| crystal | system | method | Ru-O bond length in the transition state (breaking bond) [Å] | magnitude of the imaginary vibrational wavenumber at the saddle point, slab kept rigid [cm-1] | q_Bader(ads) at the TS [e] | ΔZPE‡ (forward) [eV] |
|---|---|---|---|---|---|---|
| reaction Ru(acac)* → Ru* + acac* on Ru(10-15) | acac: acetylacetonate | rev-vdW-DF2 | 2.85 | 67 | -0.84 | -0.01 |